With r2SCAN+rVV10, we obtain for the band of the rock of CH3 bonded to Si (the highest in wavenumber of 3 such; 2 modes per cell) at the reacting site after the step O-H* + SiMe3(OMe) → O-SiMe2(OMe)* + CH4 on alpha-cristobalite SiO$_{2}$ (101) surface carrying 4.9 × 10¹⁴ single silanols/cm² (1.6 nm² cell) (remark: not checked against measurements; the product may have lower forms) a surface-normal component of the infrared intensity per cell of 21 km/mol.